When L10 FePd (P4/mmm) is calculated with DFT (LDA), the volume is 13 Å³ per atom.
When Cd3Zn3SSe5 (P3m1) is calculated with DFT-PBE, the volume is 26 Å³ per atom.
We ran HSE06@PBE on tetragonal LiCs₂SbCl₆ (I4/mmm) and found that its computed band gap is 3.8 eV.
We ran DFT-PBEsol on HfNiGe (F-43m) (+1% biaxial strain in the (001) plane) and found that its energy relative to the unstrained cell is 2.885 meV/atom and its mean in-plane stress, positive in tension is 2.907 GPa.
We ran DFT-PBEsol on trigonal GeSi₃O₈ (P3) (-2% biaxial strain in the (11-20) plane) and found that its lattice constant c is 8.580 Å, its density is 2.510 g/cm³, its mean distance to the nearest neighbour is 1.617 Å, its shortest distance from Ge to its first shell of neighbours is 1.706 Å, its longest distance from Ge to its first shell of neighbours is 1.738 Å and its strain normal to the (11-20) plane is 0.800 %.
We ran PET-OMat-S (machine-learned potential) on AlMoN2 (P-3m1) and found that its shear modulus (Hill average) is 198.8 GPa, its Young's modulus (Hill average) is 485.2 GPa, its elastic constant C11 is 528.9 GPa, its elastic constant C12 is 143.5 GPa, its elastic constant C13 is 140.5 GPa and its elastic constant C33 is 719.7 GPa.
When Sn2SbNbO6 (Pmm2) is calculated with DFT-PBEsol, the formation energy is -1.5 eV per atom.
We ran DFT-PBEsol on rocksalt indium nitride (Fm-3m) (+1.6% biaxial strain in the (001) plane) (remark: doubtful) and found that its density of states within about 0.2 eV of the Fermi level is 0.013 states/eV per atom.
When rhombohedral CdPbSeTe (R3m) (-0.8% uniaxial strain along [0001]) is calculated with PBEsol0, the computed band gap is 1.1 eV.
We ran DFT-r2SCAN on Ag11CuSn4 (Fmm2) (+1.5% biaxial strain in the (010) plane) and found that its longest distance from Ag to its first shell of neighbours is 3.106 Å and its strain normal to the (010) plane is -1.537 %.
We ran DFT-PBEsol on hexagonal PtScMgSi (P6₃mc) (-4.5% uniaxial strain along [1-100]) and found that its mean transverse strain is 1.738 %.
When rhombohedral V₂Hf₂N₃ (R3m) is calculated with TPSS, the density of states within about 0.2 eV of the Fermi level is 0.399 states/eV per atom.
When cubic InCo₆La₁₂ (Im-3) is calculated with DFT-PBE, the largest spin moment on one atom is 0.000 μB.
When monoclinic Ga₄PAs₃ (Pc) (+3% biaxial strain in the (010) plane, other dimensions held) is calculated with PW91, the energy relative to the unstrained cell is 19.44 meV/atom and the mean in-plane stress, positive in tension is 4.173 GPa.
When orthorhombic HfSi₂O₆ (C222) is calculated with DFT (LDA), the electron effective mass is 0.56 electron masses.
We ran PBE+D3 on tetragonal Cu₄RbS₃ (P4/mmm) (+5.4% shear strain between [110] and [001]) and found that its density of states within about 0.2 eV of the Fermi level is 0.476 states/eV per atom, its energy relative to the unstrained cell is 3.772 meV/atom and its shear stress is 1.147 GPa.